r2SCAN-L predicts that CaAg₂Ga (space group R3̄m, No. 166) has a DOS near E_F (about ±0.2 eV) of 0.386 states/eV per atom and an average v_F of 8.186 10⁵ m/s.
HSE06 predicts that Hf₂MoAg (space group Fm3̄m, No. 225) has a computed E_gap of 0.00 eV.
r2SCAN predicts that RbTaF₃ (space group Pm3̄m, No. 221) (-2.25% biaxial strain in the (001) plane, other dimensions held) has a ⟨d_NN⟩ of 2.290 angstrom, a minimum first-shell coordination distance d_min of F of 2.106 angstrom and a first-shell F bond distance (max.) of 2.154 angstrom.
PET-OMAD-S (machine-learned potential) predicts that In4Sb3N (space group P-43m) has an E_f of 0.10 eV/atom.